Computed values

crystal & space group & system & method & remark & result & expt. \\
\hline
Al2SeSCl2 & No. 6 & - & rev-vdW-DF2 & doubtful & hole mass (harmonic mean over directions) 0.828 m_e & - \\
MgAuCl3 & R-3 & - & DFT-r2SCAN & doubtful: it relaxed to a cell whose proportions differ from the given one's by over 8% & hole mass (harmonic mean over directions) 7.827 m_e & - \\
Ba2SrSn2O7 & No. 139 & at p = 15 GPa & MS-PBEl & doubtful & hole mass (harmonic mean over directions) 2.140 m_e & - \\
Na2Bi2O2SSe & No. 99 & - & TASK & - & hole mass (harmonic mean over directions) 0.801 m_e & - \\
Ga4AlP2As3 & Imm2 & +2.4% biaxial strain in the (010) plane, other dimensions held & DFT-r2SCAN & - & hole mass (harmonic mean over directions) 0.181 m_e; median energy of the optical transitions 4.469 eV; energy relative to the unstrained cell 14.10 meV/atom; mean in-plane stress, positive in tension 4.235 GPa & - \\
Pb2Mg6Se4Te3S & No. 42 & - & DFT-r2SCAN & doubtful & hole mass (harmonic mean over directions) 2.103 m_e & - \\
C4H5N3O2 & P1 & +2% uniaxial strain along [010], other dimensions held & rVV10 & - & hole mass (harmonic mean over directions) 1.551 m_e; energy relative to the unstrained cell 0.426 meV/atom; uniaxial stress, positive in tension 0.705 GPa & - \\
Nb2Co2GaBi & No. 122 & - & DFT-PBEsol & - & hole mass (harmonic mean over directions) 0.684 m_e; shear modulus (Hill average) 81.15 GPa; Young's modulus (Hill average) 209.5 GPa; elastic constant C11 297.9 GPa; elastic constant C12 103.7 GPa & - \\
CaBNO5 & No. 152 & - & DFT-r2SCAN & - & hole mass (harmonic mean over directions) 1.468 m_e & - \\
Sr2Ag2MgO2Se2 & I4/mmm & - & DFT-PBEsol & - & hole mass (harmonic mean over directions) 0.389 m_e; shear modulus (Hill average) 43.16 GPa; Young's modulus (Hill average) 108.5 GPa; elastic constant C11 145.7 GPa; elastic constant C12 65.20 GPa & - \\
C20H12F2N4O4 & No. 15 & (100) plane strained biaxially by +1% & r2SCAN+D3(BJ) & doubtful & hole mass (harmonic mean over directions) 9.211 m_e & - \\
Ge2SnO4 & No. 12 & - & DFT-PBEsol & - & hole mass (harmonic mean over directions) 0.853 m_e & - \\
Na3Sr3Sb2Bi & No. 189 & - & DFT-r2SCAN & - & hole mass (harmonic mean over directions) 0.310 m_e; shear modulus (Hill average) 23.44 GPa; Young's modulus (Hill average) 56.12 GPa; elastic constant C11 56.90 GPa; elastic constant C12 13.97 GPa & - \\
CdHgZn2S4 & No. 121 & - & HLE17 & - & hole mass (harmonic mean over directions) 0.456 m_e & - \\
KAu2P & No. 122 & +1.5% (001) biaxial strain, out-of-plane dimension fixed & MGGAC & - & hole mass (harmonic mean over directions) 0.311 m_e & - \\
ordered Hf0.5Zr0.5O2 & No. 65 & shear strain of +1.5% between the [100] and [001] directions & DFT-PBEsol & - & hole mass (harmonic mean over directions) 1.947 m_e; energy relative to the unstrained cell 0.914 meV/atom; shear stress 1.549 GPa & - \\
lanthanum lutetium oxide & No. 167 & - & SCAN & - & hole mass (harmonic mean over directions) 0.946 m_e & - \\
Al3N2P & No. 36 & using the Ga3N2P cell parameters & DFT-r2SCAN & doubtful & hole mass (harmonic mean over directions) 2.243 m_e & - \\
Cd2Pb2SSe2Te & No. 38 & - & r2SCAN+D3(BJ) & doubtful & hole mass (harmonic mean over directions) 0.663 m_e & - \\
cinnabar mercuric telluride & - & - & r2SCAN+D3(BJ) & - & hole mass (harmonic mean over directions) 0.651 m_e & HgTe (F-43m): hole mass = 0.5 m_e (density-of-states) \\
GeTiO3 & No. 99 & at p = 8 GPa & SCAN & - & hole mass (harmonic mean over directions) 0.570 m_e & - \\
carbon diselenide & No. 136 & at p = 4 GPa & rVV10 & doubtful & hole mass (harmonic mean over directions) 0.480 m_e & - \\
C7H5I2NO2 & No. 2 & - & DFT-r2SCAN & - & hole mass (harmonic mean over directions) 2.075 m_e & - \\
cadmium selenide & No. 160 & - & DFT-PBEsol & - & hole mass (harmonic mean over directions) 0.141 m_e & CdSe (P63mc): hole mass = 0.6 m_e \\
Pb3MgS4 & No. 123 & (001) plane strained biaxially by +3% & HLE16 & - & hole mass (harmonic mean over directions) 0.259 m_e & - \\
lanthanum copper oxysulfide & No. 129 & using the LaCuOSe cell parameters & SCAN+rVV10 & - & hole mass (harmonic mean over directions) 0.973 m_e & - \\
CuCd2GaTe4 & No. 31 & - & DFT (LDA) & - & hole mass (harmonic mean over directions) 0.104 m_e & - \\
YSeCl & No. 59 & using the YSCl cell parameters & r2SCAN+D3(BJ) & doubtful & hole mass (harmonic mean over directions) 0.651 m_e & - \\
Hg3GeO4 & P1 & -0.75% biaxial strain in the (100) plane & rev-vdW-DF2 & doubtful & hole mass (harmonic mean over directions) 1.155 m_e & - \\
C6H2B2Cl2Se4 & No. 2 & (001) plane strained biaxially by -2% & rVV10 & doubtful & hole mass (harmonic mean over directions) 2.356 m_e & - \\
Pb4SnSe2Te3 & I4mm & - & DFT-r2SCAN & - & hole mass (harmonic mean over directions) 0.160 m_e & - \\
cesium manganese tribromide & No. 194 & (0001) plane strained biaxially by -1% & PBEsol+U & not the ground state; doubtful & hole mass (harmonic mean over directions) 0.888 m_e & - \\